the gas-phase ligand exchange Rh(acac)(cod) + SiH2Cl2 → RhH(cod) + SiHCl2OC(CH3)(CHC(CH3)(O)) (acac: acetylacetonate, cod: 1,5-cyclooctadiene) was studied in ωB97X-D3(BJ), where its Rh-O distance (reacting bond in the first reactant) equals 2.05 Å, its Rh-O Mayer bond order (reacting bond in the first reactant) equals 0.70, its Hirshfeld charge on the Rh in the first reactant equals 0.34 e, its Si-H distance (reacting bond in the second reactant) equals 1.47 Å, its Si-H Mayer bond order (reacting bond in the second reactant) equals 0.94 and its Hirshfeld charge on the Si in the second reactant equals 0.35 e.